DFT results

Task: estimate the r2SCAN (VASP) result for substitutional Te solute on the Se site at the (0001) deformation fault (I2) in CdSe (cadmium(II) selenide) in P63mc (charge 0) (remark: not checked against measurements; no larger than its uncertainty).
Answer: change in the fault energy per 1% of sites (of the Se sites, estimated for a dilute random solution) -0.1 mJ/m²

Q: What does DFT-r2SCAN give for Ru on Ti's site at the I2 stacking fault on (0001) in Ti in P63/mmc (remark: this method missed its lab check; a lower structure may be missing)?
A: The change in fault energy per 1% of sites, estimated for a dilute random solid solution is -8.5 mJ/m².

Q: What does r2SCAN (VASP) give for Te substituting for Au at the (111) coherent twin boundary in Au (gold) in Fm-3m (remark: this method missed its lab check)?
A: The change in fault energy per 1% of sites, estimated for a dilute random solid solution is -2.3 mJ/m².